DFT results

[PBEsol on HSE06 geometries] non-crystalline HfO2 layer over a non-crystalline InGa3Zn2O8 underlayer, Ga vacancy with added 2 H (charge -1; 2.9 Å into the amorphous InGa3Zn2O8 from the interface; nearest its centre are H at 1.0 Å, H at 1.1 Å and O at 1.7 Å) in a stack (remark: atoms' shifts narrowly missed their lab check; one small model of the interface; includes a wider rearrangement of the stack): initial-state In 3d core-level shift (CLS) in binding energy due to the defect for a single atom at 3.5 Å from its centre (higher in value of 2 inequivalent sites there) = -0.08 eV, defect-induced Ga 2p core-level binding-energy shift without final-state effects, for an individual atom 3.5 Å from the defect centre = 0.11 eV, defect-induced O 1s core-level binding-energy shift without final-state effects, for an individual atom 3.6 Å from the defect centre = 0.06 eV, defect-induced Zn 2p core-level binding-energy shift without final-state effects, for an individual atom 3.6 Å from the defect centre = -0.21 eV, defect-induced O 1s core-level binding-energy shift without final-state effects, for an individual atom 3.8 Å from the defect centre = 0.12 eV, defect-induced O 1s core-level binding-energy shift without final-state effects, for an individual atom 3.9 Å from the defect centre = -0.39 eV
[PBEsol on HSE06 geometries] amorphous HfO2 on amorphous InGaZnO4, O vacancy (charge 0; 1.9 Å into the amorphous HfO2 from the interface; nearest its centre are O at 1.0 Å, Hf at 2.3 Å and Hf at 2.3 Å) in a stack (remark: atoms' shifts narrowly missed their lab check; one small model of the interface; includes a wider rearrangement of the stack; atoms move off their sites; the carrier is trapped on other atoms nearby): defect-induced In 3d core-level binding-energy shift without final-state effects, for an individual atom 2.8 Å from the defect centre = -0.46 eV, defect-induced O 1s core-level binding-energy shift without final-state effects, for an individual atom 2.9 Å from the defect centre = -0.09 eV, defect-induced O 1s core-level binding-energy shift without final-state effects, for an individual atom 3.0 Å from the defect centre = 0.03 eV, defect-induced O 1s core-level binding-energy shift without final-state effects, for an individual atom 3.1 Å from the defect centre = -0.16 eV, defect-induced O 1s core-level binding-energy shift without final-state effects, for an individual atom 3.2 Å from the defect centre = 0.11 eV, defect-induced O 1s core-level binding-energy shift without final-state effects, for an individual atom 3.3 Å from the defect centre = -0.02 eV
[PBEsol on HSE06 geometries] non-crystalline SiO2 layer over a non-crystalline InGaZnO4 underlayer, Ga vacancy with added 2 H (charge -1; 2.4 Å into the amorphous InGaZnO4 from the interface; nearest its centre are H at 1.3 Å, H at 1.4 Å and O at 1.6 Å) in a stack (remark: atoms' shifts narrowly missed their lab check; one small model of the interface; includes a wider rearrangement of the stack; atoms move off their sites): defect-induced In 3d core-level binding-energy shift without final-state effects, for an individual atom 2.9 Å from the defect centre = 0.18 eV, defect-induced O 1s core-level binding-energy shift without final-state effects, for an individual atom 3.1 Å from the defect centre = 0.58 eV, defect-induced O 1s core-level binding-energy shift without final-state effects, for an individual atom 3.2 Å from the defect centre = -0.27 eV, defect-induced In 3d core-level binding-energy shift without final-state effects, for an individual atom 3.2 Å from the defect centre = 0.13 eV, defect-induced Ga 2p core-level binding-energy shift without final-state effects, for an individual atom 3.3 Å from the defect centre = -0.36 eV, defect-induced Ga 2p core-level binding-energy shift without final-state effects, for an individual atom 3.5 Å from the defect centre = -0.28 eV